Calculated properties

* trigonal Ce2PO2 in P-3m1: r2SCAN meta-GGA density of states at the Fermi level 1.06 per eV per atom